Calculated properties

Task: estimate the r²SCAN result for a Ga atom (bonded to 4 O; to 5 O without the defect; 3.69 Å from the defect) at an O vacancy with one H 3.9 Å away (charge +1; as H on metal; the missing O was bonded to 3 Ga; the metals nearest to the vacant site are Ga at 1.8 Å, Ga at 2.1 Å, Ga at 2.4 Å, Ga at 2.9 Å and Ga at 3.2 Å) in a-GaZnO (Ga:Zn = 5:1) (remark: not checked against measurements; a learned potential made the glass; without the cell's charged background, about 0.2 eV higher per unit of positive charge; with the core hole its sign may differ).
Answer: initial-state chemical shift of the Ga 1s binding energy from its mean in the defect-free film -0.12 eV and initial-state chemical shift of the Ga 1s XPS binding energy from the same atom's defect-free value 0.00 eV